Calculated properties

Re$_2$CrO$_6$ (P4$_2$/mnm, no. 136) by PBE => average volume per atom 10.5 Å³/atom
barium monoferrite (P6$_3$22, no. 182) by HSE06 => net spin moment 0.00 μ_B/atom